{"formula": "cubic ScF3(110) on tetragonal Bi2O2Se(103)", "xc": "r2SCAN+rVV10", "work of separation [J/m²]": 0.746, "shortest distance across [Å]": 2.06, "interface dipole [eV]": 1.23}
{"formula": "cubic CaF2(110)/cubic CdSe(110)", "xc": "r2SCAN+rVV10 with HSE06 band edges", "valence offset (film less substrate) [eV]": -3.63, "conduction offset (film less substrate) [eV]": 4.48}